Nb3PtRh2 (P4/mmm, No. 123) by SevenNet-0 (machine-learned potential) → lowest optical phonon frequency at Γ (imaginary shown as negative) 63.21 cm⁻¹
ReS4Sn (Cm, No. 8) by r2SCAN+rVV10 → lowest optical phonon frequency at Γ (imaginary shown as negative) 78.13 cm⁻¹